{"compound": "Ti6WO12", "space_group": "R-3", "method": "PBEsol+U", "largest local spin magnetic moment μ_spin [μ_B]": 1.580}
{"compound": "KIrF6", "space_group": "R-3m", "method": "PBEsol+SOC", "largest local spin magnetic moment μ_spin [μ_B]": 0.599, "largest magnitude of the atomic orbital moment μL [μ_B]": 0.207}
{"compound": "CuGeF6", "space_group": "P-1", "method": "PBEsol+SOC", "largest local spin magnetic moment μ_spin [μ_B]": 0.737, "largest magnitude of the atomic orbital moment μL [μ_B]": 0.094}
{"compound": "RuAg3", "space_group": "P-6m2", "system": "lattice fixed to that of RuRh3", "method": "HSE06 hybrid DFT", "remark": "doubtful", "largest local spin magnetic moment μ_spin [μ_B]": 1.213}